Calculated properties

4-cation-layer free-standing (110) slab of α-PbO2-structured TiO2 (Pbcn), Miller indices referred to a 4.5 × 5.5 × 4.9 Å cell, 2 HF adsorbed per 35 Å² surface cell on each side | r2SCAN+rVV10 (remark: not checked against measurements; these methods wrongly put other TiO2 phases below rutile) | E − E(bulk P42/mnm rutile + free HF) at 0 K -137.1 meV per cation | E_rel of the parent bulk (ref. bulk rutile, P42/mnm) -26.6 meV per cation